First-principles data

According to scalar-relativistic r2SCAN, a free pair of neutral copper and lanthanum atoms (lowest-lying state found, measured from the free-atom dissociation limit) (remark: not checked against measurements) has an interaction energy ΔE_int at 0.7 Å of 730.8 eV, an interaction energy ΔE_int at 0.8 Å of 430.1 eV and an interaction energy ΔE_int at 0.9 Å of 253.1 eV.
According to r2SCAN meta-GGA, oxygen vacancy near the a-HfO2/a-InGaZnO4 interface (mixed Ga/In/Zn coordination (1/2/1), 6.4 Å inside a-InGaZnO4 from interface 1) (remark: one site in one model; one charge is only metastable; the defect moves or rebonds away from this site; not converged with the cell's size; a lower structure may be missing; the same calculation in HSE06 missed its lab check) has a defect level (+2/+1) above E_V of a-InGaZnO4 of 3.61 eV.
According to HSE06 hybrid DFT, C substituting for O in rock-salt MgO (charge state +4, C relaxed off-center, resembling an interstitial–vacancy pair) has a d(C–Mg) for the 5th–7th nearest Mg atoms among those neighbouring C or its original site of 3.60 Å and a k_stretch(C–Mg) for the 5th–7th closest Mg to C among those adjacent to it or to its initial site of 0.6 eV/Å².
At the LAK on r2SCAN geometries level, an H atom (of a hydroxyl; nearest O at 1.060 and 1.36 Å; its O has Zn at 1.94 Å (which has 4 O), Zn at 2.10 Å (5 O), In at 2.21 Å (5 O)) at interstitial H (charge -1; as a hydroxyl; nearest metals Zn at 2.1 Å, Zn at 2.3 Å, Ga at 2.3 Å, In at 2.7 Å and In at 3.0 Å) in a-InGaZnO (In:Ga:Zn = 2:1:1) (remark: such values missed their lab check, which had only other elements; a learned potential made the glass; it may ionize in a larger cell; metals trap two of the electrons, and in HSE06 such forms are almost never as stable as charge +1) shows a C_Q(²H) of 0.088 MHz and a quadrupolar asymmetry parameter η_Q of 0.18.
According to HSE06 + a hydrogenic model with r2SCAN's band mass, interstitial Ag in bixbyite In2O3 (Ia-3) (remark: a lower state may be missing; less sure for a partly filled d or f shell; the host's gap may be too narrow; this method missed its lab check) has a trap level E_t − E_v (+/0) of 2.58 eV and a trap depth E_c − E_t (+/0) of 0.03 eV.
According to rev-vdW-DF2//r2SCAN+rVV10, the reaction Al* + 3 F* + 3 Sn(acac)2(g) → Al vacancy + Al(acac)3(g) + 3 SnF(acac)(g) at a top Al atom (originally bonded to 3 O and 3 F) on fluorinated α-Al2O3(0001) with 15.3 F/nm² (periodic surface cell, 1.37 nm² in area) (remark: r2SCAN+rVV10 missed its lab check on which materials etch) has a total reaction energy per atom removed of 2.32 eV.
At the DFT-LDA level, a periodic (001) heterostructure of rutile-structured TiO2 and ZrO2 (3 and 3 cation planes in turn, stress-free, space group Amm2, the ideal rutile cell's axes a ≤ b, single domain at 0 K and fixed strain) (remark: the same calculation in r2SCAN+rVV10 missed its lab check; the cell is polar, so this may be a frozen ferroelectric's response; undoped rutile TiO2 comes out much too soft) shows an out-of-plane ε_r between E = ±1 MV/cm of 67.4, a change in cross-plane polarization from 0 to 1 MV/cm of 5.88 μC/cm2 and a dielectric energy density under a field of 1 MV/cm applied normal to the layers of 2.90 J/cm³.
According to r2SCAN meta-GGA, t-HfO2:Cd (P42/nmc) with 6.25% Cd on the cation sublattice and 3.12% charge-compensating V_O on the O sublattice (fully relaxed Hf30Cd2O62 supercell, one special quasi-random structure) (remark: the same calculation in r2SCAN+rVV10 missed its lab check; the tetragonal cell is distorted, and is tetragonal only on average) has a ΔE relative to the polar Pca2_1 phase of 7.3 meV per formula unit.
According to harmonic transition-state theory on rev-vdW-DF2, Al/Co-terminated CoAl(110): AlH3(N(CH3)3)* -> AlH2(N(CH3)3)* + H* (remark: this method missed its lab check on barriers; it probably has a faster way to split) has a 200 °C forward rate constant, log10(k/s⁻¹) of 13.0, a 300 °C forward rate constant, log10(k/s⁻¹) of 13.1, a 400 °C forward rate constant, log10(k/s⁻¹) of 13.1, a base-10 logarithm of the per-site reverse rate constant in s⁻¹ at 300 °C and unit coverages of 11.0 and a log₁₀ of the surface reaction probability per collision from the gas phase at 300 °C of 0.0.
According to DFT (PBEsol), wz-GaN:Mg,Ta with 25% Mg and 12.5% Ta as percentages of all cation sites (0 GPa, one Ga30Mg12Ta6N48 quasirandom supercell, lowest of the unconstrained ferroelectric switching paths found, 48 formula units) (remark: not checked against measurements) has a barrier height for polarization switching of 73.9 meV per formula unit.
According to ωB97M-V/C-PCM//B3LYP-D4, Si nitride Si-N bond cleavage by F⁻ (Si(OH)F2-NHSiH3 cluster, water as solvent) (1 M etchant, 3 more waters treated explicitly, associative channel) (remark: this method missed its lab check) has a Gibbs energy of the third reaction intermediate (adduct) minus the summed Gibbs energies of the individual reactants at 25 °C of -12.1 kJ mol⁻¹, a ΔG‡ of TS4 (Si–N bond scission) measured from the separated reactants at 25 °C of 0.3 kJ mol⁻¹ and a relative Gibbs energy of the post-reaction complex (25 °C, separated reactants as zero) of -36.5 kJ mol⁻¹.
At the rev-vdW-DF2 level, the surface step WBr5* + Al* → WBr4* + AlBr* on the (110) face of tungsten (remark: this method puts whole depositions too far uphill) shows a reaction energy for separately adsorbed reactants and products of -0.78 eV.
At the r2SCAN meta-GGA level, Cu substituting for Hf in monoclinic HfO2 (P2_1/c) shows a shortest Cu–O bond length, q = -3 of 1.92 Å and a Cu dopant offset from the lattice site at q = -3 of 0.94 Å.
At the CCSD(T)//ωB97X-D3(BJ) level, the gas-phase dissociative electron attachment e⁻ + RuH4 → RuH3⁻ + H (remark: not checked against measurements; a ground state's spin is unsure) shows a thermodynamic threshold energy at 0 K of 1.89 eV.
At the HSE06 on r2SCAN geometries level, an O atom (bonded to 1 In and 2 Ga; 2.88 Å from the defect) at an O vacancy holding one H (charge +1; as H on metal; the missing O was bonded to 1 In, 1 Ga and 1 Zn; nearest metals In at 2.1 Å, Zn at 2.4 Å, Ga at 3.3 Å, In at 3.5 Å and Zn at 3.7 Å) in amorphous InGaZnO4 of low density (5.24 g/cm³) (remark: such values missed their lab check; a learned potential made the glass; includes a lasting rearrangement of the glass) shows a nuclear quadrupole coupling constant C_Q of ¹⁷O of 5.33 MHz.
According to HSE06 on r2SCAN+rVV10 geometries, monoclinic HfO2 (P21/c) alloyed with Ce at 6.25% of the metal sites (epitaxially strained to the (001) plane of the polar phase at -2% biaxial strain, in its own lowest-energy orientation, single Hf30Ce2O64 SQS) (remark: not checked against measurements) has a ΔE relative to the polar Pca2_1 film of -41.1 meV per formula unit.
At the HSE06 hybrid DFT level, F substituting for O in quartz (SiO2) (P3_221) (lowest-energy configuration for each charge state) (remark: not checked against measurements) shows a trap level E_t − E_v (+/-) of 5.19 eV, a pressure coefficient of ε(+1/-1) − E_V of 3 meV/GPa and a rate of change with pressure of E_C − E_T for the (+1/-1) level of 102 meV/GPa.
According to r2SCAN meta-GGA, Mg-substituted polar orthorhombic HfO2 with Mg on 3.12% of cation sites and 1.56% of the O sites vacant to compensate it ((111) film, -3% epitaxial strain, one Hf31MgO63 SQS supercell) (remark: not checked against measurements) has a mean static dielectric constant at fixed strain of 20.3, a film k value (static, out-of-plane, fixed strain) of 22.6, an average high-frequency dielectric constant ε_∞ of 4.66, a static dielectric constant for E ∥ a (long axis), clamped cell of 17.8, an ε_22^S (static) of 21.1 and an ε_c at fixed strain (static, polar axis) of 22.1.
At the ωB97M-V//ωB97X-D3(BJ) level, the gas-phase dissociative ionization e⁻ + Ru(C6H6)(C4H6) → Ru(C6H6)⁺ + 1,3-C4H6 + 2 e⁻ (ligand: butadiene) (remark: not checked against measurements) shows a thermodynamic threshold energy at 0 K of 9.50 eV.
According to r2SCAN meta-GGA, InAs (F-43m) with Ge on 6.25% of the In sites (1.1×10²¹ cm⁻³) (periodic array of neutral dopants, at the undoped r2SCAN+rVV10 lattice, site symmetry -43m) (remark: not checked against measurements) has an average bond length around Ge of 2.534 Å, an off-site displacement of the germanium atom of 0.00 Å and a mean NN distance d_NN of the replaced atom (undoped host) of 2.634 Å.
At the RPBE//rev-vdW-DF2 level, the reaction Ir(acac)(CO)2* + O* → Ir(acac)(CO)* + CO2* on Ir(111) precovered with 5.0 O per nm² (1.61 nm² cell, acac: acetylacetonate) (remark: the barrier may be too high, as the path starts above the reactants' lowest state; the barrier may be too low, as DFT didn't follow the whole path; DFT didn't follow the whole path) shows an energy barrier measured from the isolated adsorbed reactants of 2.33 eV.
According to HSE06 hybrid DFT, a stack of SiO2 on the polar faces of 4H-SiC (interface 2, the C face, (000-1), of 4H-SiC against SiO2) (remark: one small model of the interface; this method missed its lab check) has a valence band offset (VBM of 4H-SiC less that of amorphous SiO2) of 2.34 eV and a conduction band offset (CBM of amorphous SiO2 less that of 4H-SiC) of 1.99 eV.
According to r2SCAN+rVV10, (001)-oriented polar orthorhombic HfO2 (space group Pca2_1) between short-circuited (111)-oriented copper electrodes (8 cation planes thick, fcc Cu strained to fit the film, abrupt single-domain model, polarization counted from cubic fluorite, planes counted from the interface that the polarization points away from) (remark: not checked against measurements; the electrode is strained by up to 5.3%) has a cation ⟨q_Bader⟩ in cation layer 7 of 2.66 e and a cation ⟨q_Bader⟩ in cation layer 8 of 2.48 e.
According to r2SCAN-D4//ωB97X-D3(BJ), dissociative ionization of gaseous OsS by electron impact to give Os + S⁺ + 2 e⁻ (remark: not checked against measurements; includes a large, rough spin-orbit shift) has a thermodynamic threshold energy at 0 K of 14.67 eV.